Crystal, Case, Method, Remark, Thermochemical threshold energy at 0 K [eV]
gas-phase dissociative ionization e⁻ + SnCl(OMe) → SnCl⁺ + OCH3 + 2 e⁻, -, PBE0-D3(BJ)//ωB97X-D3(BJ), not checked against measurements, 10.46
gas-phase EI fragmentation pathway SnF₃(NH₂) + e⁻ → [SnF₃]⁺ + NH₂ + 2e⁻, -, CCSD(T)//ωB97X-D3(BJ), not checked against measurements, 13.31
the gas-phase dissociative electron attachment e⁻ + SiH2FBr → SiH2F + Br⁻, -, B2GP-PLYP-D3(BJ)//ωB97X-D3(BJ), not checked against measurements, 0.84
the gas-phase dissociative ionization e⁻ + ScMe2 → ScMe⁺ + CH3 + 2 e⁻, -, ωB97M-V//ωB97X-D3(BJ), not checked against measurements, 8.65
"dissociative attachment of a free electron to HNO₃ (gas phase, products NO₃⁻ and H)", parent molecule: nitric acid, PBE0-D3(BJ)//ωB97X-D3(BJ), not checked against measurements, 0.37
the gas-phase dissociative ionization e⁻ + PhSH → C6H5S⁺ (SMILES [S]c1ccccc1) + H + 2 e⁻, parent molecule: benzenethiol, CCSD(T)//ωB97X-D3(BJ), not checked against measurements; a ground state's spin is unsure; spin-contaminated, 11.82
gas-phase DEA reaction e⁻ + BiF → Bi⁻ + F, -, CCSD(T)//ωB97X-D3(BJ), not checked against measurements, 2.82
"dissociative attachment of a free electron to SiHF₂Br (gas phase, products SiHFBr⁻ and F)", -, r2SCAN-D4//ωB97X-D3(BJ), not checked against measurements, 4.59
the gas-phase dissociative electron attachment e⁻ + Ge(SH)2 → Ge(SH)⁻ + SH, -, CCSD(T)//ωB97X-D3(BJ), not checked against measurements, 2.24
ionizing collision of an electron with a free FNO molecule producing NF + O⁺ + 2e, -, ωB97M-V//ωB97X-D3(BJ), not checked against measurements, 19.57
the gas-phase dissociative ionization e⁻ + Rh(CO)(NH3) → Rh(NH3) + CO⁺ + 2 e⁻, -, r2SCAN-D4//ωB97X-D3(BJ), not checked against measurements, 16.89
the gas-phase dissociative ionization e⁻ + SiMe3(SMe) → SiMe3 + SMe⁺ + 2 e⁻, -, CCSD(T)//ωB97X-D3(BJ), not checked against measurements, 13.09